gaseous ScCl3(NMe3), name: trichloro(trimethylamine)scandium; ωB97M-V//ωB97X-D3(BJ); Sc 3d contribution to the orbital occupied by the extra electron at the optimized anion geometry 61 %; Sc 4s contribution to the orbital occupied by the extra electron at the optimized anion geometry 10 %; Cl 3p contribution to the orbital occupied by the extra electron at the optimized anion geometry 4 %; proportion of the additional electron's orbital in the relaxed negative ion not described by the free atoms' occupied shells 24 %; RMS orbital radius of the additional electron in the relaxed negative ion 1.5 Å